Calculated properties

Q: What does one-shot HSE06 on r²SCAN+rVV10 orbitals and geometries give for an unsupported (1̄11) nanosheet comprising 3 cationic layers of m-HfO₂ (P21/c) (44 Å² surface cell, 4 H₂O added to each of the top and bottom faces) (remark: not checked against measurements; some molecules are loosely bound and turn easily; sensitive to the arrangement of H)?
A: The ΔIP vs. bare film (bulk VBM reference, mean of both surfaces) is -1.81 eV.

Q: What does one-shot HSE06 on r²SCAN+rVV10 orbitals and geometries give for a free-standing (111) film of 5 cation layers cut from polar orthorhombic (Pca21) ZrO2 (polar axis c, with 1 H2O taken up on each face and 1 × (H⁺ taken off on the positive face and H⁺ added on the negative face) per 46 Å² cell) (remark: not checked against measurements; sensitive to the arrangement of H)?
A: The ΔIP vs. bare film (bulk VBM reference, mean of both surfaces) is -0.61 eV.

Q: What does one-shot HSE06 on r²SCAN+rVV10 orbitals and geometries give for a free-standing (010) film of 6 cation layers cut from polar orthorhombic (Pca21) Hf0.5Zr0.5O2 (polar axis c, Hf and Zr in alternate planes, with 2 HF taken up on each face per 27 Å² cell) (remark: not checked against measurements; sensitive to the arrangement of H)?
A: The ΔIP vs. bare film (bulk VBM reference, mean of both surfaces) is 0.20 eV.